{"compound": "FeSO4·4H2O", "space_group": "P2_1/c", "method": "derived from the RPA on the spins' coupling (on r2SCAN+U's orbitals)", "remark": "too small to rank the orders", "energy gain of the best antiparallel spin arrangement over parallel alignment in the random phase approximation [meV per magnetic atom]": 0.1}
{"compound": "Ge2Te3", "space_group": "P-31m", "method": "r2SCAN meta-GGA", "calculated density [g cm⁻³]": 4.79, "energy relative to the most stable decomposition products [meV per atom]": 9, "cohesive energy (E_coh) [eV atom⁻¹]": 2.96}